DFT results

r2SCAN + transition-state theory run on O-vacancy defect in low-density a-InGaZnO4 (4.75 g cm⁻³), independent structural model 3 with 168 atoms (remark: a learned potential made the glass; not checked against measurements) finished: log10 of the defect's diffusivity in cm²/s (at 100 °C, Fermi level at the conduction band minimum, with trapping at charge 0) = -21.6, log10 of the defect's diffusivity in cm²/s (at 200 °C, Fermi level at the conduction band minimum, with trapping at charge 0) = -17.0, log10 of the defect's diffusivity in cm²/s (at 300 °C, Fermi level at the conduction band minimum, with trapping at charge 0) = -14.0, log10 of the defect's diffusivity in cm²/s (at 400 °C, Fermi level at the conduction band minimum, with trapping at charge 0) = -11.9
ωB97M-V//ωB97X-D3(BJ) run on gas-phase dissociative electron attachment e⁻ + Hnacnac → nacnac + H⁻, parent molecule: N,N'-dimethyl-2,4-pentanediimine (enamine), nacnac: the neutral radical of the N,N'-dimethyl-2,4-pentanediiminato ligand (remark: not checked against measurements) finished: thermochemical threshold energy at 0 K = 3.10 eV
r2SCAN run on absorbed moisture (a single H2O, molecular or as two -OH groups) in amorphous indium-gallium-zinc oxide with a metal atom ratio of 1:3:6, at a site beside a void where it rests at charge 0 as two hydroxyls, with O bonded to Zn at 1.93 Å, Zn at 1.93 Å, and O bonded to Ga at 1.86 Å, Zn at 1.92 Å (remark: a learned potential made the glass; not checked against measurements, and a related check on crystals missed; one site in one model; includes a lasting rearrangement of the glass) finished: energy as two hydroxyls less that as the whole molecule = -0.66 eV
PBEsol run on magnesium- and zirconium-codoped wurtzite AlN, with 16.7% and 16.7% of cation sites occupied, respectively, zero pressure, one Al32Mg8Zr8N48 SQS finished: static permittivity perpendicular to c (at fixed strain) = 10.05, static permittivity along c (at fixed strain) = 13.75
rev-vdW-DF2 run on Ta(N(CH3)2)4N adsorbed on N-terminated ε-TaN(10-11) (remark: some starts fell apart, so it may be short-lived) finished: net Bader charge on the adsorbate = -1.13 e, work function change on adsorption (one adsorbate per 1.96 nm²) = -0.71 eV, highest harmonic wavenumber of the adsorbate = 3045 cm-1
optB86b-vdW on r2SCAN geometries run on nickel monosilicide (Pnma, No. 62), Cu dopant on a Si site (Cu_{Si}), rich limits from the elemental reference phases or the onset of spontaneous vacancy formation, neglecting secondary compound phases (remark: not checked against measurements) finished: solution energy (Ni-rich, Cu from bulk Cu) = 0.02 eV, solution energy (Si-rich, Cu from bulk Cu) = 1.00 eV
r2SCAN + T-matrix and Boltzmann transport run on β-gallium(III) oxide, Sb dopant on a Ga site (Sb_{Ga}), 1×10²⁰ cm⁻³ defects of charge +2 on octahedral gallium sites, 300 K, within the RTA, free-carrier scattering omitted (remark: this method missed its lab check on dopants that give free carriers; the defect's scattering is probably a little low) finished: phonon frequency (below which 50% of the heat is carried) = 2.2 THz, phonon mean free path (below which 50% of the heat is carried) = 83 nm
ωB97M-V//ωB97X-D3(BJ) run on gaseous imidazole finished: vertical ionization energy = 8.97 eV, adiabatic ionization energy = 8.67 eV
PBE0-D3(BJ)//ωB97X-D3(BJ) run on gaseous ReCl4, name: rhenium tetrachloride (remark: not checked against measurements) finished: vertical ionization energy = 8.74 eV, adiabatic ionization energy = 8.16 eV, vertical electron affinity = 2.52 eV, adiabatic electron affinity = 3.45 eV, anion vertical detachment energy = 4.28 eV
r2SCAN run on amorphous In-Ga-Zn oxide (In:Ga:Zn = 3:1:2), Ga atom (bonded to 4 O at 1.82 to 1.87 Å) (the higher in coupling of 2 such), defect-free, quenched sample 1 (remark: such values missed their lab check; a learned potential made the glass) finished: quadrupole coupling C_Q of ⁷¹Ga = 15.7 MHz, field-gradient asymmetry η = 0.87
B2GP-PLYP-D3(BJ)//ωB97X-D3(BJ) run on H⁺ fragment ion production via e⁻ + IrH(PF3) → Ir(PF3) + H⁺ + 2e⁻ in the gas phase (remark: not checked against measurements; includes a large, rough spin-orbit shift) finished: thermochemical threshold energy at 0 K = 16.29 eV
r2SCAN run on cubic rocksalt (B1) AlN with zinc and vanadium substituting 8.33% and 4.17% of the cations, respectively, zero pressure, one Al42Zn4V2N48 SQS (remark: the same calculation in r2SCAN+rVV10 missed its lab check) finished: energy relative to the wurtzite phase = 390.5 meV per formula unit